Computed values

wurtzite ZnS with Ca on 33.3% of the cation sites, stress-free, one quasi-random Zn32Ca16S48 cell; r2SCAN+rVV10; effective coordination of Zn atoms: 3.9; mean bond length of zinc atoms: 2.350 Å; effective coordination of Ca atoms: 4.4; mean bond length of calcium atoms: 2.710 Å; effective coordination of S atoms: 3.6; mean bond length of sulfur atoms: 2.412 Å
wurtzite ZnO with Na on 25% of the cation sites and Al on 25% of the cation sites, stress-free, one quasi-random Zn24Na12Al12O48 cell; r2SCAN+rVV10; effective coordination of Zn atoms: 3.7; mean bond length of zinc atoms: 1.961 Å; effective coordination of Na atoms: 4.0; mean bond length of sodium atoms: 2.204 Å; effective coordination of Al atoms: 3.7; mean bond length of aluminum atoms: 1.774 Å
layered hexagonal (held flat) ZnO with Se on 2.08% of the anion sites, stress-free, Zn48O47Se cell; r2SCAN+rVV10; effective coordination of Zn atoms: 4.2; mean bond length of zinc atoms: 2.021 Å; effective coordination of O atoms: 4.3; mean bond length of oxygen atoms: 2.020 Å; effective coordination of Se atoms: 4.9; mean bond length of selenium atoms: 2.357 Å
zinc-blende phase of ZnO in which lithium substitution for 8.33% of the cations is compensated by vacancies on 4.17% of the oxygen sublattice, stress-free, one quasi-random Zn44Li4O46 cell; r2SCAN+rVV10; effective coordination of Zn atoms: 3.9; mean bond length of zinc atoms: 1.957 Å; effective coordination of Li atoms: 3.2; mean bond length of lithium atoms: 1.886 Å; effective coordination of O atoms: 4.0; mean bond length of oxygen atoms: 1.952 Å
cubic zinc-blende ZnO with 16.7% of the cations substituted by Na and 16.7% by Y, stress-free, one quasi-random Zn32Na8Y8O48 cell; r2SCAN+rVV10; effective coordination of Zn atoms: 3.9; mean bond length of zinc atoms: 1.972 Å; effective coordination of Y atoms: 4.1; mean bond length of yttrium atoms: 2.152 Å; effective coordination of Na atoms: 3.9; mean bond length of sodium atoms: 2.244 Å
Al-doped rocksalt Zn0.67Mg0.33O with Al on 12.5% of cation sites and charge-compensating cation vacancies on 6.25%, stress-free, one quasi-random Zn23Mg16Al6O48 cell; r2SCAN+rVV10; effective coordination of Zn atoms: 5.5; mean bond length of zinc atoms: 2.092 Å; effective coordination of Mg atoms: 5.8; mean bond length of magnesium atoms: 2.087 Å; effective coordination of Al atoms: 5.6; mean bond length of aluminum atoms: 1.937 Å